Co$_{2}$RhAg$_{2}$Al$_{5}$ (space group Amm2) by DFT (LDA) => D(E) averaged from about 0.4 eV below to about 0.4 eV above E$_{F}$ 0.361 states/eV per atom
Co$_{2}$PtNi$_{8}$ (space group C2/m), (100) slab, film thickness 18.4 Å by DFT-r2SCAN => D(E) averaged from about 0.2 eV below to about 0.2 eV above E$_{F}$ 1.048 states/eV per atom, spin polarisation near the Fermi level -72.83 %, highest spin moment of any atom 2.187 μ_B
Ag$_{3}$NbS$_{4}$ (space group P-43m), point defect Zn$_{\mathrm{Ag}}$, 1 of 12 replaced by DFT-r2SCAN => substitutional energy -0.05 eV
HfNb$_{2}$V$_{3}$N$_{6}$ (space group P3m1), point defect Sb$_{\mathrm{Nb}}$ (site 2 of 2), 1 of 8 replaced by DFT-HSE06 => D(E) averaged from about 0.4 eV below to about 0.4 eV above E$_{F}$ 0.232 states/eV per atom
CoSeBr (space group C2/m), ultrathin sheet, 2L by r2SCAN+rVV10 => harmonic mean of the directional hole effective masses 1.966 mₑ
CsRbAuP (space group Ama2), (010) surface, 19.0 Å film by DFT-HSE06 (remark: doubtful: the gap is so narrow that the bands may be crossed or inverted) => calculated E$_{g}$^dir 0.112 eV
TaNb$_{4}$Ru$_{5}$ (space group P4/m), (110) slab, film thickness 10.1 Å by DFT-PBEsol => D(E) averaged from about 0.2 eV below to about 0.2 eV above E$_{F}$ 0.831 states/eV per atom
MgGa2SnAs4 (space group I-42m) by SevenNet-l3i5+D3(BJ) (machine-learned potential) => ΔH$_{f}$ -0.29 eV atom⁻¹
BaAuIn2Si (space group I4mm), (100) surface, 4.6 Å film by DFT-PBEsol => E$_{vac}$ − E$_{F}$ 3.65 eV
Mg$_{4}$AsSe$_{2}$I (space group I-4) by DFT-HSE06 => V/N 28.7 A^3/atom
BaCaPb (space group P4/nmm), (101) slab, film thickness 4.4 Å by WC => ionization potential 2.46 eV
FrKCl$_{2}$ (space group R-3m), (11-20) slab, film thickness 9.3 Å by DFT-PBEsol => ionization potential 5.61 eV
InAu$_{2}$SnBi (space group C2/m) by DFT-HSE06 (remark: doubtful: it includes the strain energy of another functional's geometry) => ΔH$_{f}$ -0.08 eV atom⁻¹
SnPo (space group F-43m), (110) slab, film thickness 5.1 Å by DFT-r2SCAN => E$_{surf}$ 0.09 J m-2
UTcC$_{2}$ (space group Pnma) by WC => D(E) averaged from about 0.4 eV below to about 0.4 eV above E$_{F}$ 1.233 states/eV per atom
MgPbSSe (space group P-6m2) by DFT-HSE06 => a-axis length 3.950 Å, unit-cell parameter c 13.90 Å, mass density 6.056 g/cm³, average nearest-neighbor distance 2.818 Å, shortest nearest-neighbor distance 2.737 Å